Computed values

We ran r²SCAN on FeInPb (Ima2) and found that its net magnetization is 0.84 μB per atom.